the gas-phase reaction Ru(cymene) + Si(OH)4 → RuH(OSi(OH)3)(cymene), second reactant: a molecular model of a silanol, in a model with no Si-H; surface modeled: silica; cymene: p-cymene; ωB97M-V//ωB97X-D3(BJ) (ωB97X-V for some structures) (remark: not checked against measurements; another of the model's groups binds in the highest saddle, which may lie too low); H(TS) − H(separated reactants) at 298 K on the triplet (S = 1) surface 18.0 kJ mol⁻¹
the aqueous cleavage of the Ge-N bond of Ge(OH)3-NHGe(OH)3 (a cluster model of the oxidised surface of a nitride of Ge) by OH⁻, 3 further explicit waters, etchant at 1 mol/L, associative path; r2SCAN-D4/SMD//B3LYP-D4 (remark: this method missed its lab check); G_rel of the reactant complex (RC) at 25 °C, with the infinitely separated reactants set to zero -25.8 kJ mol⁻¹; ΔG_TS1 referenced to the separate reactants (Ge–O bond making and H transfer, T = 25 °C) -8.1 kJ mol⁻¹; G(first intermediate, adduct) − G(separated reactants) at 25 °C -25.1 kJ mol⁻¹; Gibbs free energy of the second transition state (H transfer) relative to the separated reactants at 25 °C -9.8 kJ mol⁻¹; ΔG(IM2) relative to isolated reactants (adduct, T = 25 °C) -32.1 kJ mol⁻¹; G(TS3, H transfer) − G(isolated reactants) at 25 °C -22.9 kJ mol⁻¹
HCN adsorbate on PtSi(011) with Si termination, indexed with axes b < a < c; r2SCAN+rVV10//rev-vdW-DF2 (remark: the same calculation in rev-vdW-DF2 missed its lab check on binding energies); G_ads (harmonic), 10 Pa, 200 °C -0.15 eV; G_ads (harmonic), 10 Pa, 300 °C 0.10 eV; G_ads (harmonic), 10 Pa, 400 °C 0.35 eV
clean TiN(100) surface, Cl atom (bonded to Ta) of intact adsorbed TaCl5, at a coverage of 0.86/nm²; r2SCAN ΔSCF on r2SCAN+rVV10 geometries (remark: its lab check passed, but had no case like this; a charge-transfer final state, so the main line may lie higher); Cl 2p3/2 core-level binding energy relative to EF (calibrated against one experimental peak) 197.94 eV
reaction C2H4* → 2 CH2* on N-terminated ε-TaN(10-11); rev-vdW-DF2; length of the breaking C-C bond at the TS 2.20 Å; ν_imag of the transition state (magnitude, slab frozen) 480 cm-1; net Bader charge of the adsorbate at the transition state -1.16 e; zero-point vibrational energy correction to the forward reaction barrier -0.12 eV
Ruddlesden-Popper phase Sr3Zr2O7, (001) film at -2% biaxial strain, space group Cmc21, the ideal Ruddlesden-Popper cell's axes a ≤ b, single domain at 0 K and fixed strain; r2SCAN+rVV10 with PBEsol's Born charges and ε∞ (remark: not checked against measurements); average static dielectric constant 26.7; static k value in the film thickness direction 19.1; static κ along the a axis 30.5; static permittivity in the b direction 30.5; total (ionic + electronic) dielectric constant in the c direction 19.1
aqueous oxidation of the Si-Si bond of SiH-Si under the dimer of a nine-atom cage cut from Si(100) and capped with H (a cluster model of silicon) by H2O2, 1 M etchant plus 3 more explicit water molecules, one-step oxidation channel, not the lowest channel identified; r2SCAN-D4/SMD//B3LYP-D4 (remark: this method missed its lab check); activation free energy at 25 °C (largest rise from the reactants or any earlier minimum) 78.0 kJ mol⁻¹
Zr(NMe2)4 adsorbed on Mo(110), with half a layer of O in threefold hollows (2×1), adsorbed without dissociation, 0.89/nm²; vdW-DF2 (remark: not checked against measurements; partly dissociated, with a bond stretched by over 18%); adsorption energy, defined as E(adsorbate/surface) − E(surface) − E(free adsorbate) -2.19 eV
the reaction Ni(Me-amd)2* → Ni(CH3NC(CH3)NCH2)(Me-amd)* + H* on Al/Ni-terminated NiAl(110), Me-amd: N,N'-dimethylacetamidinate; RPBE//rev-vdW-DF2; ETS − EIS, with the adsorbed reactant as initial state 1.54 eV; TS energy vs. gas-phase reactant 0.56 eV
the gas-phase reaction CoCp2 + H2 → CoCpH + CpH; ωB97M-V//PBE0-D3(BJ) (remark: not checked against measurements; a ground state's spin is unsure; the products need a change of spin; oxidative addition wasn't searched); enthalpy of activation, ΔH‡, at T = 298 K for a single step, with separated reactants as the zero of enthalpy 153.5 kJ mol⁻¹; one-step Gibbs activation energy at 298 K and 1 bar with respect to the free reactants 185 kJ mol⁻¹; one-step Gibbs activation energy at 500 K and 1 bar with respect to the free reactants 207 kJ mol⁻¹; one-step Gibbs activation energy at 700 K and 1 bar with respect to the free reactants 231 kJ mol⁻¹
amorphous oxide with a metal composition of In:Ga:Zn = 1:2:1, H atom (of a hydroxyl; nearest O at 0.978 and 1.85 Å; its O has Zn at 1.94 Å (which has 4 O), Ga at 1.96 Å (5 O), Zn at 2.23 Å (5 O)) at interstitial H (charge +1; as a hydroxyl; nearest metals Ga at 2.3 Å, Zn at 2.4 Å, Ga at 2.5 Å, Zn at 2.7 Å and Ga at 2.9 Å); HSE06 on r2SCAN geometries (remark: such values missed their lab check, which had only other elements; a learned potential made the glass); NQCC C_Q for ²H 0.258 MHz; η (EFG) 0.06
Cl-covered Si(001)-2×1, neutral S atom on Si's site, 2.36 nm² cell; r2SCAN+rVV10 (remark: this method missed its lab check; includes a rearrangement of the surface; other bonds change too); energy of the atom in the outermost layer relative to the ninth layer -1.40 eV
hydroxylated low-cristobalite SiO2(101) with 4.9 non-geminal silanols per nm², etch step (*O)3Si(OH) + HI(g) → (*O)3SiI + H2O(g) (HI replacing OH), cell area 1.63 nm²; transition-state theory on ωB97M-V//r2SCAN+rVV10 (remark: r2SCAN+rVV10 missed its lab check on barriers); log10 of the rate in s⁻¹ at which a free site reacts over the barrier with the gas at 1 Torr, 25 °C -12.9; log10 of the rate in s⁻¹ at which a free site reacts over the barrier with the gas at 1 Torr, 250 °C -6.5; log10 of the rate in s⁻¹ at which a free site reacts over the barrier with the gas at 1 Torr, 600 °C -3.1; log10 of the rate coefficient in s⁻¹ for crossing the activation barrier from the adsorbed state, 25 °C -5.4; log10 of the rate coefficient in s⁻¹ for crossing the activation barrier from the adsorbed state, 250 °C 2.2
O vacancy with 2 added H near the a-SiO2/a-InGaZnO4 interface (model 2), 5.7 Å from interface 1 on the amorphous SiO2 side; DFT-r2SCAN (remark: one site in one model; the passivant doesn't stay bonded at the defect; not checked against measurements); energy required to remove 2 H as free atoms, with the charge staying at +2 4.68 eV
dissociation of OsOF2 into OsF2 and O in the gas phase; B2GP-PLYP-D3(BJ)//ωB97X-D3(BJ) (remark: not checked against measurements); bond cleavage energy at 0 K 5.82 eV
porous organosilicate glass (SiCOH) with two methyl groups to three Si (modelled as Si27C18O45H54), one H2O molecule, at one cell's lowest site, centred 2.77 Å from the nearest atom of the undisturbed glass, closest contact H to O 2.15 Å; r2SCAN on r2SCAN+rVV10 geometries (remark: not checked against measurements; the glass is a bond-switching model); incorporation energy relative to the isolated gas species (negative if bound) -0.33 eV
β-Si3N4(0001) (6.0 NH2/nm², 6.0 NH/nm²), Al atom (in C4H10Al; bonded to 2 C, and to 3 N of the surface) of the adsorbed product of the step N-H* + AlEt3 → N-AlEt2* + C2H6, at a coverage of 0.67/nm²; r2SCAN ΔSCF on r2SCAN+rVV10 geometries (remark: not checked against measurements; the product may have lower forms); Al 2p3/2 core-level shift (CLS) referenced to Al with 3 bonded C neighbors in the isolated AlEt3 molecule -2.40 eV; initial-state part of the Al 2p3/2 shift (relative to Al bonded to 3 C in gaseous AlEt3) -1.05 eV; final-state (screening) part of the Al 2p3/2 shift (relative to Al bonded to 3 C in gaseous AlEt3) -1.35 eV
InGaZnO4 (P2/m), Cr migration by the interstitial mechanism, with its cations ordered, path: the lowest for long-range travel along one line, charge +3; DFT-HSE06 (remark: depends on the cell's size; a rival form or path lies close; the supercell may bias an open shell's anisotropy; not checked against measurements); ∂Em/∂ε_biax in the (001) plane, tensile strain positive -191 meV/%; strain derivative of the migration barrier for uniaxial stress along [100] (tensile strain positive) -117 meV/%
bare Co(0001), Cl atom (bonded to Mo, and to 2 Co of the surface) of intact adsorbed MoO2Cl2, coverage 1.19 per nm²; r2SCAN on r2SCAN+rVV10 geometries (remark: partly dissociated, with a bond stretched by over 18%; at best metastable, as a reacted form is lower); Bader effective charge of chlorine in the ground state -0.55 e; Cl Bader charge (core-hole state, incl. hole charge) -0.05 e; ΔN_Bader of the adsorbate (core-hole state minus ground state, overestimates charge transfer) 0.62
monoclinic ZrO2 (P21/c), interstitial F next to interstitial H, charge -1, spin 1/2, about C1 symmetry, nucleus: Zr with 7 O at 2.06 to 2.23 Å, 3.42 Å from the atom with the most spin; DD-PBE0 on HSE06 geometries (remark: hardly checked against measurements for such a metal; this charge is never the stable one; much of the isotropic part may be the PAW potential's error; the isotropic part is numerically unsure by about 3 MHz; the orbital term is left out, and may be large; the isotropic part lacks core polarization); isotropic hyperfine parameter a for zirconium-91 -4.27 MHz
hydrogenated amorphous silicon nitride (a-SiN:H, 20 at.% H, Si44N62H26 supercell), reaction Si-N + HF → Si-F + H-N of one molecule with one Si-N bond, one bond selected for low product energy, r = 1.86 Å, CN(attacked Si) = 4 N, CN(leaving N) = 3 Si, angles to the bond at the leaving atom 120° and 128°; transition-state theory on r2SCAN+rVV10 (remark: not checked against measurements; the glass is a bond-switching model; no tunnelling or back reaction); log10 of the frequency factor in s⁻¹ at 25 °C, zero-point term included 13.5; log₁₀ of the elementary-step rate constant in s⁻¹ once the molecule has reached the bond, at 400 °C 7.6; reaction rate per bond at 400 °C in equilibrium with a gas reservoir at 1 bar (log10 of the value in s⁻¹) -0.6; log10 of the frequency factor in s⁻¹ at 400 °C, zero-point term included 12.9; log₁₀ of the elementary-step rate constant in s⁻¹ once the molecule has reached the bond, at 900 °C 9.7; reaction rate per bond at 900 °C in equilibrium with a gas reservoir at 1 bar (log10 of the value in s⁻¹) 1.9
I-atom loss on electron ionization of gaseous SnBr3I (products: SnBr3⁺ + I + 2 e⁻); CCSD(T)//ωB97X-D3(BJ) (remark: not checked against measurements); thermochemical threshold Eth(0 K) 10.57 eV
cadmium (P63/mmc), (10-12) CTB, with an in-plane translation away from the ideal structure; PBEsol on r2SCAN geometries (remark: not checked against measurements); planar fault energy 52.2 mJ/m²
CCHCHCHCO(a) → CHCHCHC(a) + CO(a) on the rhodium (111) surface; rev-vdW-DF2; length of the breaking C-C bond at the TS 1.82 Å; ν_imag of the transition state (magnitude, slab frozen) 415 cm-1; net Bader charge of the adsorbate at the transition state -0.55 e; zero-point vibrational energy correction to the forward reaction barrier -0.08 eV